{"formula": "cubic RuCo2Ga", "sg": "Fm-3m, no. 225", "case": "using the FeCo2Ga cell parameters", "xc": "SOGGA", "theoretical band gap [eV]": 0.0}
{"formula": "trigonal CaScPt2Ga2", "sg": "P-3m1, no. 164", "xc": "r2SCAN meta-GGA", "theoretical band gap [eV]": 0.0}
{"formula": "monoclinic ZrSe2Br2", "sg": "C2/m, no. 12", "case": "biaxial ε∥ = -2.4%, (001) plane", "xc": "DD-RSH-CAM+SOC", "theoretical smallest direct gap [eV]": 2.526}
{"formula": "tetragonal Au2CuPSe4", "sg": "I-4, no. 82", "xc": "DFT (PBEsol)", "volume [Å³/atom]": 22}